Calculated properties

PBEsol ΔSCF on r2SCAN+rVV10 geometries gives an O atom (bonded to H and C; accepting an H bond from O, donating an H bond to O) of intact adsorbed acetylacetone (enol) on hydroxylated (0001)-oriented α-Al₂O₃ slab with 5.1 singly coordinated and 5.1 bridging OH groups per nm² (coverage 0.73 per nm²) (remark: a bond of the surface opens) an O 1s binding energy (referenced to the vacuum level of the adsorbate-free surface, calibrated to one measured line) of 539.36 eV and an O 1s relative binding energy (substrate line set to zero) of 2.85 eV.

PBEsol ΔSCF on r2SCAN+rVV10 geometries gives a surface O atom (bonded to Si, and to W of the adsorbate; 0.3 Å below the adsorbate-free surface's top heavy atom) beside the adsorbed product of the step O-WCl4* + AlHMe2 → O-WHCl3* + AlMe2Cl (earlier: WCl5 binds at O-H and loses Cl as HCl) on low-cristobalite SiO₂ (101) facet terminated by single silanols at 4.9/nm² (coverage 0.61 per nm²) (remark: its lab check passed, but had no case like this; the product may have lower forms) an O 1s binding energy (referenced to the vacuum level of the adsorbate-free surface, calibrated to one measured line) of 537.84 eV and an O 1s relative binding energy (substrate line set to zero) of -0.11 eV.

HSE06 ΔSCF on r2SCAN+rVV10 geometries gives a surface O atom (bonded to 4 Zn; 1.7 Å below the adsorbate-free surface's top heavy atom) beside reacted B2H6 (rearranged) on wurtzite ZnO(101̄0) bearing 11.9 F per nm² after fluorination (coverage 0.75 per nm²) (remark: its lab check passed, but had no case like this; the surface is metastable, as it has a lower form; other products may be lower) an O 1s binding energy (referenced to the vacuum level of the adsorbate-free surface, calibrated to one measured line) of 537.13 eV and an O 1s relative binding energy (substrate line set to zero) of -0.12 eV.

PBEsol ΔSCF on r2SCAN+rVV10 geometries gives a surface O atom (bonded to Ti, and to Si of the adsorbate; accepting an H bond from O; 0.1 Å above the adsorbate-free surface's top heavy atom) beside the adsorbed product of the step O-H* + SiH3(NiPr2) → O-SiH3* + HNiPr2 on hydroxylated anatase TiO₂(001) surface (4.7 terminal OH/nm²) (coverage 0.78 per nm²) (remark: its lab check passed, but had no case like this; the real surface's full reconstruction is left out; the product may have lower forms) an O 1s binding energy (referenced to the vacuum level of the adsorbate-free surface, calibrated to one measured line) of 536.68 eV and an O 1s relative binding energy (substrate line set to zero) of 0.99 eV.

PBEsol ΔSCF on r2SCAN+rVV10 geometries gives a surface O atom (bonded to 2 H and Hf; donating an H bond to O; 0.2 Å below the adsorbate-free surface's top heavy atom) beside intact adsorbed HfCl4 on hydroxyl-terminated monoclinic HfO₂ (1̄11) (terminal OH: 2.3 nm⁻², bridging OH: 2.3 nm⁻², H₂O: 2.3 nm⁻²) (coverage 0.76 per nm²) (remark: its lab check passed, but had no case like this; a bond of the surface opens) an O 1s binding energy (referenced to the vacuum level of the adsorbate-free surface, calibrated to one measured line) of 538.63 eV and an O 1s relative binding energy (substrate line set to zero) of 3.74 eV.